## Ta3MoCo2 [Fmm2, no. 42]
DFT-r2SCAN results
colour CIELAB (L*): 82
colour CIELAB (a*): 0.00
colour CIELAB (b*): 3
colour CIELAB (C*): 3

## BaScBS4 [P21/m, no. 11]
DFT-r2SCAN results
electron effective mass: 1.20 electron masses